Calculated properties

The reaction O-H* + ZrCp(NMe2)3 → O-Zr(C5H5)(NMe2)2* + HNMe2 (first ligand exchange) on low-cristobalite SiO2(101) with 4.9 single silanol groups per square nanometre (periodic surface cell, 1.63 nm²) was studied in rev-vdW-DF2//r2SCAN+rVV10 (remark: not checked against measurements), where its adsorption energy before reaction (negative if bound) equals -1.01 eV, its energy of reaction between isolated reactants and isolated products equals -1.41 eV, its energy change from the separated reactants to the separated products, at the energetically preferred site found equals -1.69 eV, its energy of the adsorbed products relative to the separated reactants, before desorption equals -1.21 eV and its E_des of the gaseous product equals -0.19 eV. Within scalar-relativistic LDA, an isolated pair of neutral Kr and Rh atoms (lowest electronic state found, relative to the separate atoms) (remark: not checked against measurements) is found to have an interaction energy at a separation of 1.3 Å of 45.37 eV, an interaction energy at a separation of 1.4 Å of 28.63 eV, an interaction energy at a separation of 1.5 Å of 17.86 eV, an interaction energy at a separation of 1.6 Å of 10.91 eV, an interaction energy at a separation of 1.8 Å of 3.495 eV and an interaction energy at a separation of 2 Å of 0.391 eV.